r2SCAN predicts that an interstitial O2 molecule in amorphous InGaZnO4 (charge 0, as a triplet O2 molecule, with O bonded to In at 2.63 Å, and O bonded to no metal) (remark: a learned potential made the glass) has a length of the O-O bond of 1.206 Å, a highest local vibrational mode frequency of the defect (harmonic, frozen host) of 1571 cm-1 and a mean atoms-in-molecules (AIM) charge of that oxygen of -0.04 e. r2SCAN predicts that interstitial molecular O2 in amorphous In-Ga-Zn-O with In:Ga:Zn of 2:1:3 (charge 0, as a triplet O2 molecule, with O bonded to Zn at 2.29 Å, and O bonded to In at 2.55 Å) (remark: a learned potential made the glass) has a length of the O-O bond of 1.223 Å, a highest local vibrational mode frequency of the defect (harmonic, frozen host) of 1426 cm-1 and a mean atoms-in-molecules (AIM) charge of that oxygen of -0.15 e. r2SCAN gives an interstitial O2 molecule in amorphous In-Ga-Zn oxide (In:Ga:Zn = 2:1:2) (charge -2, as a peroxide ion, with O bonded to Zn at 2.07 Å, Zn at 2.08 Å, In at 2.28 Å, and O bonded to Zn at 2.15 Å, In at 2.24 Å) (remark: a learned potential made the glass) a length of the O-O bond of 1.495 Å, a highest local vibrational mode frequency of the defect (harmonic, frozen host) of 842 cm-1 and a mean atoms-in-molecules (AIM) charge of that oxygen of -0.70 e. r2SCAN gives interstitial oxygen in amorphous indium gallium zinc oxide (In:Ga:Zn = 4:1:1) (charge 0, as a peroxide ion, with O bonded to Zn at 2.04 Å, In at 2.20 Å, In at 2.46 Å, and O bonded to In at 2.10 Å, In at 2.35 Å) (remark: a learned potential made the glass) a length of the O-O bond of 1.516 Å, a highest local vibrational mode frequency of the defect (harmonic, frozen host) of 833 cm-1 and a mean atoms-in-molecules (AIM) charge of that oxygen of -0.71 e. r2SCAN predicts that interstitial O2 in amorphous Ga-Zn-O (Ga:Zn = 1:1) (charge -2, as a peroxide ion, with O bonded to Zn at 1.99 Å, and O bonded to Ga at 1.91 Å, Zn at 2.06 Å) (remark: a learned potential made the glass) has a length of the O-O bond of 1.497 Å, a highest local vibrational mode frequency of the defect (harmonic, frozen host) of 850 cm-1 and a mean atoms-in-molecules (AIM) charge of that oxygen of -0.72 e. r2SCAN gives O interstitial in an amorphous Ga-Zn mixed oxide (Ga:Zn = 1:5 by moles of metal) (charge 0, as a peroxide ion, with O bonded to Zn at 1.97 Å, Zn at 2.26 Å, Zn at 2.31 Å, Zn at 2.35 Å, and O bonded to Zn at 2.01 Å, Zn at 2.16 Å) (remark: a learned potential made the glass) a length of the O-O bond of 1.523 Å, a highest local vibrational mode frequency of the defect (harmonic, frozen host) of 807 cm-1 and a mean atoms-in-molecules (AIM) charge of that oxygen of -0.71 e.